Computed values

Cu2O(100) slab with 5.6 bridge-bonded OH per nm² (native Cu oxide model), reaction RuO4 → RuO3* + O*, 1.43 nm² surface unit cell by rev-vdW-DF2//r2SCAN+rVV10 (remark: not checked against measurements; its electronic state is in doubt) -> ΔE_r for forming the adsorbed products from the non-interacting reactants -0.47 eV
reaction MoO2Br2* + Si* → MoO2Br* + SiBr* on Si-terminated hexagonal MoSi2(10-11) by r2SCAN+rVV10//rev-vdW-DF2 (remark: this method puts whole depositions too far uphill) -> Δ_rE for separately adsorbed species -0.16 eV